## a-Si3N4 with an areal density of 4.3 per nm² for NH2 and 4.3 per nm² for NH, reaction [C6H5S]* + Mo(CO)6 → [C6H5S]Mo(CO)5* + CO at a full inhibitor layer of benzenethiol (bound by PhSH + NH2* → C6H5S* + NH3; 3.4 per nm²), less one molecule per cell,, cell footprint 1.16 nm², gas pressure set to 10 Pa
transition-state theory on optB88-vdW//r2SCAN+rVV10 results
remark: not checked against measurements; from a constrained structure, not a true saddle; its edge-sharing tetrahedra may be unusually reactive; one patch of a glass that a learned potential made; the slab has a lower form; with estimated vibrations
log10 of the net rate per site in s⁻¹, ignoring competing reactions (150 °C): -20.6
log10 of the net rate per site in s⁻¹, ignoring competing reactions (250 °C): -16.8
log10 of the net rate per site in s⁻¹, ignoring competing reactions (350 °C): -14.2